First-principles data

Formula; Symmetry; Case; Theory; Remark; Relative formation energy of O (most stable site = 0) under extreme Al-rich conditions, at which a native defect forms at no energy cost [eV]; Relative formation energy of O (most stable site = 0) under extreme Lu-rich conditions, at which a native defect forms at no energy cost [eV]; Formation energy above that of the most favorable O site, for chemical potentials at the middle of their allowed range [eV]
Al3 Lu1; Pm-3m; O_i-v_Al, in a hole beside the vacant site; DFT (PBEsol); not checked against measurements; 1.56; 0.53; 0.99